First-principles data

Al₈Bi₂₂CuO₄₈Y (Pm) by r2SCANh (remark: with spin-orbit coupling) -> energy above competing phases 118 meV/atom